Compound & Symmetry & Method & Result \\
\hline
MnRhPdPt & Pmmm & r2SCAN & computed band gap 0.0 eV \\
Sc$_3$ZrS$_4$ & P2/c & r2SCAN & nearest neighbours (Sc–S) 2.54 Å; nearest neighbours (Zr–S) 2.58 Å \\
BaYF5 & C2/c & r2SCAN & computed band gap 8.2 eV \\
CaCuAs & P63/mmc & r2SCAN & shear modulus 49.6 GPa; Young's modulus 121 GPa; Poisson ratio 0.22; density 4.98 g/cm³; hydrostatic bulk modulus 66.7 GPa; universal anisotropy index 0.53 \\